Calculated properties

| Compound | System | Functional | Shortest Fe–C separation, defect charge +3 [angstrom] | Iron displacement from the lattice site in the +3 charge state [angstrom] | Shortest Fe–Si separation, defect charge +2 [angstrom] | Iron displacement from the lattice site in the +2 charge state [angstrom] | Shortest Fe–Si separation, defect charge +1 [angstrom] | Iron displacement from the lattice site in the +1 charge state [angstrom] |
|---|---|---|---|---|---|---|---|---|
| 4H-SiC | Fe-for-C substitution (Fe_C), site 2a, first coordination shell 4 × Si, average site–Si distance 1.89 Å | DFT-r2SCAN | 2.03 | 1.54 | 2.15 | 1.02 | 2.09 | 1.12 |